golden rule with model ε(q) on k·p from HSE with spin-orbit coupling, exact exchange interpolated by composition run on Ga2AsSb under +1.7% strain finished: log10 of the direct electron Auger coefficient Cn = -28.87 cm⁶/s, log10 of the direct hole Auger coefficient Cp = -28.59 cm⁶/s
VASP (mBJ) run on Ga4AsSb3 under +1.8% strain finished: log10 of the direct electron Auger coefficient Cn = -27.99 cm⁶/s, height of the lowest X or L valley = -0.144 eV